Computed values

MACE-MPA-0 (machine-learned potential) run on tetragonal strontium aluminum tantalate (space group P4/mmm), fixed Ba2AlTaO6 cell finished: polycrystalline shear modulus in the Voigt-Reuss-Hill approximation = 83.31 GPa, aggregate Young's modulus Y (VRH) = 201.9 GPa, elastic stiffness coefficient c11 = 239.8 GPa, elastic stiffness coefficient c12 = 67.28 GPa, elastic stiffness coefficient c13 = 71.40 GPa, elastic stiffness coefficient c33 = 164.3 GPa